| Formula | Space group | Theory | Calculated energy gap [eV] |
|---|---|---|---|
| MgAl₂O₄ | R3̄m | DD-r2SCANH | 6.21 |
| calcite-type SrCO₃ | - | DD-RSH-CAM with spin-orbit coupling | 9.41 |
| BaMg₂Sn | I4/mmm | DFT (r2SCAN) | 0.00 |
| NiMo2O7 | P-1 | r2SCAN+U+rVV10 | 3.44 |
| PbOs₂O₆ | P3̄1m | hybrid DFT (HSE06) | 2.18 |
| Na₈CaIn₆TiS₁₆ | P2/m | hybrid DFT (HSE06) | 1.76 |
| KScTe₂ | R3̄m | hybrid DFT (HSE06) | 1.56 |
| W₂SiO₆ | Fddd | DFT (r2SCAN) | 0.00 |